Relaxed structures from a DFT study of Be on In's site at the perfect screw dislocation in InP (F-43m)

They can include metastable forms and reference structures, such as a clean host or a free molecule. Learned potentials proposed many of the starting structures, and made any amorphous part.

The defect in the dipole's cell (BeIn287P288, charge -1), relaxed in r2SCAN:
576
Lattice="22.1075 -20.4519 2.0873 21.4886 20.4519 -2.0897 0 0 16.707" pbc="T T T"
In 31.321 10.626 -1.016
P 14.395 9.727 -0.799
P 28.902 9.815 -0.785
In 14.39 7.172 -0.703
P 26.495 6.426 -0.593
P 21.648 9.805 -0.57
In 16.803 10.595 -0.64
In 24.059 10.675 -0.611
P 16.801 13.151 -0.613
In 26.463 14.103 -0.639
P 19.251 6.376 -0.541
In 21.66 7.247 -0.518
P 24.05 13.235 -0.542
In 19.205 14.025 -0.515
In 19.284 3.823 -0.377
P 19.183 16.578 -0.356
In 21.58 17.463 -0.33
In 17.106 0.405 -0.039
In 24.227 0.449 -0.03
In 42.357 0.417 0.025
P 21.491 20.008 -0.028
In 6.019 0.498 0.107
P 26.764 -3.784 0.41
In 14.7 -3.077 0.416
P 5.916 3.038 0.417
In 37.386 3.734 0.449
In 29.17 -2.861 0.504
In 31.514 0.491 0.503
P 35 2.806 0.641
P 12.348 -4.052 0.74
In 8.324 3.854 0.679
In 12.284 -6.573 0.822
P 8.327 6.421 0.783
P 31.623 -7.197 0.856
In 32.546 7.194 0.931
P 10.746 9.788 1.015
P 32.547 9.764 1.036
In 10.745 7.223 1.13
P 9.838 -7.262 1.186
In 34.014 -6.323 1.22
In 13.167 10.609 1.243
P 33.96 -3.73 1.309
In 30.142 3.845 1.333
P 30.127 6.408 1.276
In 27.696 10.688 1.326
P 13.231 2.89 1.382
P 15.615 6.34 1.42
P 27.697 13.255 1.413
P 11.152 -0.616 1.522
In 18.026 7.204 1.531
In 25.283 7.277 1.497
P 18.018 9.761 1.464
P 25.278 9.838 1.466
In 20.427 10.632 1.52
In 15.576 14.011 1.457
P 4.944 -3.788 1.641
In 36.404 -3.011 1.626
In 7.342 -2.88 1.564
In 15.629 3.781 1.586
P 22.873 6.405 1.578
P 20.417 13.189 1.571
In 22.823 14.063 1.565
P 20.495 2.965 1.743
P 27.724 3.029 1.654
In 22.898 3.848 1.736
P 22.791 16.616 1.74
P 36.213 -0.47 1.969
In 13.461 0.382 2.007
P 18.209 -0.467 2.116
P 25.42 -0.397 2.108
In 20.605 0.42 2.067
In 38.652 0.382 2.085
In 2.38 0.456 2.082
In 27.818 0.481 2.053
P 7.238 -0.357 2.172
P 20.801 -17.486 2.406
In 23.201 -16.599 2.414
P 23.118 -3.827 2.396
In 18.285 -3.018 2.388
P 15.885 -3.899 2.529
In 25.525 -2.936 2.453
P 38.639 2.923 2.504
In 4.715 3.88 2.522
P 23.179 -14.042 2.566
In 18.317 -13.266 2.61
In 25.586 -13.169 2.645
In 20.732 -9.823 2.617
P 20.732 -7.263 2.561
In 23.14 -6.381 2.57
P 15.91 -14.149 2.716
P 18.324 -10.704 2.671
P 25.589 -10.608 2.672
P 28.004 -7.164 2.719
In 15.891 -6.456 2.668
P 30.433 -3.725 2.701
In 11.038 -3.024 2.699
In 27.996 -9.723 2.813
P 9.552 3.126 2.839
In 33.707 3.65 2.837
In 13.479 -9.875 2.89
P 13.487 -7.316 2.925
In 30.421 -6.295 2.901
P 33.747 6.251 2.956
In 9.485 0.589 3.088
In 31.329 10.654 3.157
P 35.276 -7.286 3.28
In 8.627 -6.34 3.318
P 11.982 6.351 3.27
P 31.314 2.778 3.372
In 11.988 3.779 3.393
In 28.912 7.265 3.378
P 14.379 9.769 3.375
P 28.908 9.83 3.39
P 8.664 -3.763 3.515
In 32.778 -2.887 3.473
In 14.392 7.205 3.474
In 16.796 10.611 3.535
In 26.46 14.091 3.532
P 19.242 6.357 3.638
P 26.492 6.44 3.583
P 21.645 9.794 3.607
In 24.055 10.666 3.567
P 16.787 13.169 3.56
P 24.049 13.224 3.633
P 37.674 -3.888 3.677
P 16.854 2.919 3.724
In 26.511 3.883 3.726
In 21.651 7.235 3.659
In 19.196 14.035 3.662
In 3.703 -2.952 3.776
In 40.07 -3.014 3.826
P 24.11 3.005 3.842
In 19.264 3.799 3.804
P 19.167 16.59 3.822
Be 31.124 0.697 3.904
In 21.567 17.472 3.852
P 39.984 -0.466 4.1
P 29.203 -0.255 4.138
In 16.901 0.381 4.141
P 3.535 -0.417 4.16
P 21.817 -0.442 4.168
In 35.158 0.391 4.202
In 42.376 0.419 4.158
In 5.907 0.456 4.248
In 24.198 0.458 4.151
P 21.46 20.019 4.156
P 14.461 -0.489 4.253
P 24.423 -17.45 4.482
In 19.557 -16.653 4.516
P 19.5 -3.877 4.485
In 21.9 -2.989 4.463
In 19.515 -6.433 4.646
P 26.778 -3.745 4.589
In 14.635 -3.036 4.59
P 5.942 3.019 4.596
In 37.409 3.773 4.643
P 19.548 -14.092 4.68
P 26.801 -14.016 4.739
In 21.955 -13.209 4.66
P 21.958 -10.648 4.706
In 24.369 -9.765 4.746
P 17.11 -7.316 4.74
P 24.373 -7.203 4.676
In 29.181 -2.802 4.683
P 32.781 -0.473 4.688
In 14.671 -13.332 4.839
In 17.101 -9.878 4.772
In 26.786 -6.309 4.774
In 29.208 -13.16 4.925
P 14.697 -10.765 4.93
P 29.208 -10.604 4.917
P 12.194 -3.784 4.889
P 35.015 2.896 4.864
In 8.324 3.967 4.901
P 31.631 -7.231 5.029
In 12.229 -6.38 4.99
P 8.314 6.5 4.973
In 31.629 -9.789 5.148
In 32.539 7.182 5.081
P 10.748 9.799 5.194
P 32.543 9.755 5.197
In 10.752 7.237 5.305
P 9.832 -7.226 5.366
In 34.07 -6.505 5.368
P 34.12 -3.979 5.408
P 30.13 6.365 5.423
In 30.142 3.783 5.473
In 13.167 10.616 5.45
In 27.684 10.687 5.496
P 13.214 2.828 5.593
P 15.607 6.318 5.59
P 18.015 9.757 5.633
P 25.271 9.831 5.645
P 27.678 13.246 5.594
In 7.365 -2.926 5.715
In 18.018 7.196 5.706
In 25.277 7.272 5.677
In 20.425 10.631 5.694
P 20.42 13.191 5.741
In 15.576 14.001 5.651
In 22.828 14.068 5.738
P 4.953 -3.805 5.811
In 36.484 -3.063 5.787
P 27.712 3.037 5.824
In 15.615 3.752 5.773
P 22.868 6.405 5.756
P 20.496 2.965 5.918
In 22.898 3.85 5.913
P 22.804 16.625 5.907
In 9.461 0.552 6.042
P 36.52 -0.525 6.137
In 27.819 0.497 6.141
P 18.201 -0.48 6.214
In 20.587 0.417 6.207
In 38.861 0.397 6.249
P 7.122 -0.418 6.3
P 25.419 -0.395 6.255
In 2.365 0.455 6.292
In 13.359 0.345 6.439
In 18.27 -3.026 6.546
P 20.798 -17.488 6.574
In 23.197 -16.606 6.582
P 23.119 -3.825 6.58
In 25.524 -2.933 6.635
P 23.179 -14.049 6.739
P 20.733 -7.259 6.743
In 23.142 -6.38 6.748
P 15.873 -3.914 6.66
P 38.674 2.925 6.675
In 4.71 3.877 6.673
In 18.324 -13.252 6.785
In 25.586 -13.172 6.821
P 25.582 -10.615 6.846
In 20.735 -9.818 6.795
In 15.886 -6.47 6.825
P 15.917 -14.12 6.906
P 18.326 -10.692 6.854
P 27.988 -7.196 6.89
P 30.412 -3.787 6.853
P 32.911 -0.593 6.949
In 13.473 -9.882 7.02
In 27.994 -9.754 6.983
P 13.474 -7.32 7.018
P 9.541 2.988 6.969
In 33.719 3.774 7.043
In 30.403 -6.344 7.065
In 11.043 -3.131 7.131
P 33.76 6.344 7.14
In 31.321 10.627 7.329
In 32.842 -3.111 7.408
P 11.967 6.344 7.442
P 35.267 -7.278 7.521
In 8.606 -6.36 7.508
In 11.94 3.778 7.545
In 28.905 7.26 7.519
P 14.392 9.731 7.546
P 11.153 -0.614 7.613
P 31.319 2.986 7.596
In 14.389 7.174 7.646
P 28.9 9.82 7.551
P 8.614 -3.799 7.729
In 16.801 10.596 7.713
In 24.058 10.676 7.745
P 16.798 13.152 7.739
In 26.462 14.103 7.714
P 19.251 6.376 7.815
P 26.492 6.425 7.757
In 21.66 7.247 7.839
P 21.647 9.805 7.786
P 24.049 13.235 7.813
In 19.203 14.026 7.838
P 37.667 -3.899 7.894
In 3.718 -2.939 7.944
P 16.886 2.934 7.906
In 26.516 3.868 7.922
In 40.063 -3.021 8.02
P 24.109 3.002 8.02
In 19.285 3.823 7.981
P 19.182 16.579 7.997
In 21.58 17.463 8.024
In 35.129 0.35 8.121
P 39.983 -0.477 8.346
P 3.619 -0.399 8.337
P 21.78 -0.433 8.337
P 28.903 -0.413 8.305
In 17.108 0.406 8.316
In 24.179 0.455 8.305
P 21.488 20.009 8.323
P 14.775 -0.534 8.405
In 42.365 0.418 8.368
In 6.02 0.497 8.461
In 31.248 0.557 8.548
In 21.883 -2.981 8.635
P 24.414 -17.448 8.659
In 19.579 -16.638 8.694
P 19.479 -3.864 8.657
In 21.961 -13.211 8.834
In 19.507 -6.421 8.821
P 26.751 -3.799 8.766
In 14.701 -3.077 8.768
P 5.915 3.037 8.77
In 37.399 3.742 8.803
P 19.555 -14.084 8.854
P 26.802 -14.017 8.916
P 21.956 -10.654 8.881
In 24.364 -9.78 8.925
P 17.098 -7.293 8.919
P 24.359 -7.224 8.854
In 29.165 -2.918 8.869
In 14.687 -13.268 9.021
In 17.1 -9.854 8.951
In 26.769 -6.351 8.953
P 35 2.827 8.992
In 8.324 3.851 9.033
In 29.204 -13.142 9.134
P 14.685 -10.7 9.108
P 29.21 -10.588 9.106
P 12.349 -4.052 9.092
P 8.326 6.418 9.137
P 31.629 -7.214 9.208
In 12.284 -6.572 9.172
In 31.637 -9.779 9.332
In 32.553 7.223 9.281
P 10.745 9.782 9.371
P 32.551 9.788 9.387
P 9.838 -7.261 9.536
In 10.743 7.218 9.485
In 34.03 -6.369 9.565
P 34.006 -3.784 9.635
P 30.115 6.49 9.609
In 13.169 10.595 9.597
P 13.231 2.891 9.736
In 30.128 3.955 9.682
In 27.699 10.685 9.673
P 15.613 6.343 9.774
P 18.015 9.764 9.819
P 25.281 9.836 9.819
P 27.698 13.253 9.764
In 15.574 14.007 9.813
In 7.341 -2.88 9.917
P 11.153 -0.615 9.876
In 15.629 3.783 9.941
P 22.878 6.404 9.933
In 18.025 7.206 9.886
In 25.288 7.276 9.853
In 20.425 10.634 9.875
P 20.413 13.191 9.927
In 22.82 14.064 9.92
P 4.943 -3.788 9.996
In 36.437 -3.024 9.969
P 27.743 3.016 10.001
P 20.501 2.966 10.1
In 22.905 3.846 10.099
P 22.787 16.617 10.096
P 36.265 -0.48 10.296
P 25.34 -0.415 10.44
In 13.463 0.382 10.361
In 20.61 0.422 10.431
In 38.695 0.385 10.424
In 2.378 0.454 10.435
In 27.717 0.453 10.374
P 18.213 -0.464 10.474
P 7.236 -0.357 10.527
P 23.103 -3.835 10.748
In 18.287 -3.015 10.743
P 20.802 -17.486 10.757
In 23.201 -16.6 10.766
In 25.508 -2.951 10.807
P 23.177 -14.045 10.918
P 20.725 -7.267 10.914
In 23.133 -6.388 10.922
P 15.886 -3.894 10.883
P 38.644 2.923 10.857
In 4.714 3.877 10.876
In 18.322 -13.265 10.961
In 25.584 -13.174 10.998
P 18.323 -10.702 11.023
P 25.585 -10.615 11.025
In 20.731 -9.826 10.969
In 15.894 -6.45 11.021
P 15.913 -14.141 11.068
P 28 -7.179 11.074
P 30.459 -3.757 11.055
In 11.039 -3.023 11.052
In 13.485 -9.861 11.242
In 27.993 -9.735 11.167
P 9.551 3.125 11.194
In 33.782 3.76 11.2
P 13.49 -7.305 11.277
In 30.422 -6.323 11.255
P 33.782 6.335 11.313
In 9.485 0.588 11.442
In 31.299 0.583 11.46
In 31.332 10.664 11.513
P 35.278 -7.303 11.641
P 11.981 6.351 11.626
In 8.629 -6.34 11.669
P 31.35 3.117 11.746
In 11.987 3.779 11.748
In 28.909 7.286 11.746
P 14.376 9.769 11.737
P 28.909 9.847 11.746
In 32.855 -3.025 11.813
In 14.391 7.205 11.83
P 8.665 -3.763 11.868
P 26.5 6.433 11.937
In 16.793 10.612 11.891
In 24.058 10.665 11.92
P 16.782 13.17 11.919
In 26.463 14.086 11.886
P 37.675 -3.892 12.037
P 19.244 6.358 11.991
In 21.654 7.235 12.013
P 21.646 9.794 11.96
P 24.05 13.223 11.986
In 19.191 14.038 12.018
In 3.701 -2.954 12.131
P 16.855 2.921 12.078
In 26.536 3.873 12.082
In 40.071 -3.014 12.182
P 24.129 3.003 12.2
In 19.266 3.8 12.16
P 19.158 16.593 12.184
In 21.56 17.473 12.209
P 29.06 -0.34 12.443
P 39.987 -0.466 12.459
P 3.531 -0.418 12.516
P 21.831 -0.438 12.533
In 16.908 0.384 12.499
In 42.378 0.419 12.514
In 24.219 0.457 12.535
P 21.454 20.02 12.517
P 14.465 -0.486 12.608
In 35.278 0.377 12.554
In 5.904 0.454 12.603
P 24.422 -17.452 12.836
P 19.503 -3.871 12.839
In 21.903 -2.985 12.82
In 19.562 -16.652 12.869
P 26.752 -3.776 12.937
In 14.638 -3.033 12.945
P 32.982 -0.649 12.93
P 19.549 -14.092 13.033
In 21.955 -13.212 13.014
P 24.36 -7.216 13.029
In 19.521 -6.425 13
In 29.159 -2.865 13.021
P 5.94 3.018 12.95
In 37.414 3.77 13.003
P 26.798 -14.02 13.093
P 21.953 -10.652 13.059
In 17.117 -9.86 13.127
In 24.363 -9.775 13.1
P 17.117 -7.302 13.094
In 26.771 -6.332 13.128
In 14.707 -13.288 13.195
P 12.196 -3.778 13.243
P 35.024 2.881 13.213
In 29.206 -13.166 13.279
P 14.714 -10.731 13.285
P 29.204 -10.611 13.272
In 12.232 -6.374 13.344
In 8.323 3.966 13.255
P 8.313 6.499 13.328
P 31.628 -7.241 13.39
In 31.624 -9.797 13.505
In 32.546 7.205 13.452
P 10.746 9.799 13.552
P 32.548 9.774 13.556
P 9.834 -7.218 13.72
In 34.076 -6.55 13.746
In 10.75 7.237 13.661
P 34.132 -4.041 13.808
P 30.131 6.41 13.797
In 13.166 10.61 13.819
P 13.213 2.829 13.947
In 30.156 3.838 13.934
P 15.606 6.318 13.945
In 27.688 10.683 13.862
In 25.284 7.269 14.031
P 18.015 9.758 13.986
P 25.274 9.829 13.998
In 20.426 10.632 14.046
P 27.68 13.243 13.951
In 15.571 14.004 14.012
In 36.479 -3.064 14.147
In 7.365 -2.928 14.068
In 15.614 3.752 14.126
P 22.874 6.403 14.109
In 18.017 7.197 14.058
P 20.42 13.192 14.094
In 22.829 14.068 14.09
P 4.954 -3.809 14.165
P 27.736 3.034 14.185
P 20.502 2.965 14.272
In 22.906 3.847 14.267
P 22.804 16.625 14.26
In 9.46 0.551 14.396
P 36.538 -0.536 14.546
P 18.212 -0.476 14.572
P 25.481 -0.383 14.628
In 20.603 0.417 14.573
In 38.867 0.39 14.62
In 2.361 0.454 14.649
In 27.915 0.499 14.567
P 7.12 -0.419 14.654
In 13.358 0.345 14.793
P 20.798 -17.488 14.928
In 23.197 -16.606 14.937
P 23.126 -3.82 14.934
In 18.275 -3.022 14.902
P 15.877 -3.908 15.015
In 25.532 -2.924 14.991
P 38.678 2.921 15.033
In 4.709 3.879 15.027
P 23.179 -14.049 15.094
In 18.331 -13.25 15.142
P 20.737 -7.256 15.098
In 23.145 -6.376 15.103
In 25.585 -13.172 15.176
P 18.331 -10.69 15.209
P 25.581 -10.615 15.201
In 20.739 -9.815 15.15
P 27.989 -7.196 15.243
In 15.891 -6.464 15.181
P 30.411 -3.773 15.204
P 32.869 -0.556 15.197
P 15.926 -14.119 15.26
In 27.993 -9.752 15.338
P 9.541 2.987 15.323
In 13.48 -9.869 15.378
P 13.478 -7.309 15.374
In 30.401 -6.325 15.418
In 33.706 3.766 15.414
In 11.043 -3.131 15.485
P 33.769 6.34 15.494
In 32.846 -3.042 15.753
P 11.967 6.344 15.797
P 35.265 -7.287 15.907
In 8.607 -6.36 15.865
In 11.939 3.778 15.899
In 28.914 7.253 15.911
P 11.152 -0.614 15.967
P 31.351 2.903 15.964
P 8.614 -3.8 16.084
P 37.652 -3.898 16.264
In 3.719 -2.94 16.297
P 16.886 2.934 16.258
In 26.516 3.869 16.27
In 40.048 -3.019 16.383
P 24.112 2.997 16.374
In 35.019 0.31 16.494
P 39.975 -0.477 16.725
P 3.619 -0.4 16.69
P 21.814 -0.428 16.7
P 29.064 -0.343 16.731
P 14.773 -0.534 16.758
P 24.414 -17.447 17.014
In 19.579 -16.637 17.049
P 19.487 -3.861 17.012
In 21.893 -2.976 16.991
P 19.558 -14.083 17.212
In 21.962 -13.208 17.189
P 21.959 -10.651 17.237
P 24.365 -7.217 17.208
In 19.511 -6.418 17.177
P 26.803 -14.014 17.271
In 17.104 -9.853 17.306
In 24.367 -9.773 17.279
P 17.102 -7.291 17.274
In 26.776 -6.335 17.302
In 14.692 -13.268 17.375
In 29.205 -13.137 17.489
P 14.689 -10.7 17.462
P 29.212 -10.582 17.461
In 31.637 -9.764 17.686
